Q: What does HSE06 give for a neutral Mo-on-Y antisite (site 1 of 2) in Y3MoC3 [Cmcm] (28-atom cell)?
A: The density of electronic states g(E) within roughly 0.4 eV on either side of the Fermi level is 0.245 states/eV per atom.

Q: What does r2SCAN give for the (100) surface of Ni7GaAs2 [I4/mmm] (7.2 Å film) (remark: doubtful: the cells may differ in a second way, such as a distortion that only some of them made, so their differences needn't come from the stated change)?
A: The distance between the top and bottom atomic planes of the slab is 6.567 Å.

Q: What does r2SCAN give for ordered AlP0.5As0.5 [No. 122]?
A: The single-crystal elastic constant C33 is 127.6 GPa, the single-crystal elastic constant C44 is 63.11 GPa, the Hill-averaged Poisson ratio is 0.256, the estimated Vickers hardness (empirical correlation) is 7.345 GPa, the polycrystalline longitudinal elastic wave velocity vl is 6.957 km s⁻¹ and the transverse sound velocity vt of the polycrystalline aggregate is 3.982 km s⁻¹.

Q: What does r2SCAN give for the (11-20) surface of PtPd2Ni4 [R3m] (6.6 Å film)?
A: The average nearest-neighbor distance is 2.488 Å, the distance between the top and bottom atomic planes of the slab is 5.391 Å and the smallest interatomic separation is 2.341 Å.

Task: estimate the PET-OMAD-S (machine-learned potential) result for a neutral Au vacancy in Zr3Pt2AuAl3 [P31m] (54-atom cell, from the pure elements).
Answer: energy of formation 2.48 eV

Q: What does HSE06 give for TiVGe [I4/mmm]?
A: The computed bandgap is 0.00 eV.

Task: estimate the PBEsol result for Mg2SrH6 [No. 162] (remark: doubtful).
Answer: hole effective mass (harmonic mean over directions) 0.854 m_e

Task: estimate the PBEsol result for the (001) BiAgMg surface [No. 129] (13.7 Å thick layer).
Answer: density of electronic states g(E) within roughly 0.2 eV on either side of the Fermi level 0.220 states/eV per atom

Task: estimate the PET-MAD-S 1.6 (machine-learned potential) result for Pt2AuLa [No. 63].
Answer: Hill-averaged shear modulus GH 24.86 GPa, polycrystalline Young's modulus (Hill) 69.63 GPa, maximum zone-centre phonon frequency ω_max of the modelled cell 145.8 cm^-1, Hill-averaged Poisson ratio 0.401, polycrystalline longitudinal elastic wave velocity vl 3.224 km s⁻¹ and transverse sound velocity vt of the polycrystalline aggregate 1.314 km s⁻¹

Q: What does r2SCAN-L give for In substituting for Nb in fergusonite LuNbO4 [C2/c] (1 in 4)?
A: The total spin moment ms of the cell is 2 μB and the maximum local spin moment is 0.422 μB.

Q: What does PBEsol give for Ru7TiTa4 [No. 156]?
A: The computed bandgap is 0.00 eV.

Q: What does LDA give for a neutral tellurium vacancy defect (site 4 of 6) in BiSb2GaTe6 [No. 8] (30-atom supercell, elemental reference states) (remark: doubtful: it includes the strain energy of another functional's geometry)?
A: The energy of formation is 1.07 eV.

Q: What does HSE06 give for the (110) Sc4Y surface [No. 87] (20.7 Å thick layer)?
A: The computed bandgap is 0.00 eV.

Q: What does LDA give for tin-site aluminum (site 1 of 2) in Sn3ZrSe8 [No. 10] (substitution level 1/9)?
A: The density of electronic states g(E) within roughly 0.4 eV on either side of the Fermi level is 0.405 states/eV per atom.

Q: What does r2SCAN give for the (001) ZnIrLa surface [No. 62] (12.3 Å thick layer)?
A: The density of electronic states g(E) within roughly 0.2 eV on either side of the Fermi level is 0.443 states/eV per atom.

Q: What does PET-OMat-S (machine-learned potential) give for ReCsCl6 [No. 148]?
A: The bulk elastic modulus is 6 GPa.

Task: estimate the HSE03+SOC result for the (100) surface of Hf2CN [P4/nmm] (9.7 Å film).
Answer: vacuum work function 3.15 eV

Q: What does r2SCAN give for yttrium-site hafnium (8-fold site) in TaY3O7 [No. 63] (substitution level 1/12)?
A: The total spin moment ms of the cell is 1 μB and the maximum local spin moment is 0.364 μB.

Q: What does PBEsol give for the (11-20) Co2Mn2SiGe surface [No. 187] (4.0 Å thick layer)?
A: The average nearest-neighbor distance is 2.417 Å, the distance between the top and bottom atomic planes of the slab is 2.458 Å and the smallest interatomic separation is 2.365 Å.

Task: estimate the r2SCAN result for ordered Ba0.75Sr0.25O [No. 38].
Answer: formation enthalpy -2.73 eV atom⁻¹

Task: estimate the r2SCAN result for a neutral interstitial nitrogen atom in Zn3Ir3Mg2 [No. 38] (24 atoms/cell).
Answer: density of electronic states g(E) within roughly 0.4 eV on either side of the Fermi level 0.473 states/eV per atom

Q: What does PBEsol give for the (10-11) Bi2UO6 surface [No. 164] (9.5 Å thick layer)?
A: The specific surface energy is 0.42 J/m2.

Q: What does PBEsol give for the (010) In3AsS3 surface [No. 8] (10.1 Å thick layer)?
A: The ionization potential is 5.64 eV.

Task: estimate the r2SCAN result for Te substituting for I (site 1 of 4) in NaCa2TlI6 [Amm2] (1 in 18).
Answer: unit-cell parameter a 11.62 Å, b-axis length 4.498 Å, lattice parameter c 14.93 Å, mean dopant-site bond length (CN = 4) 3.270 Å and volumetric strain based on volume per atom -0.211 %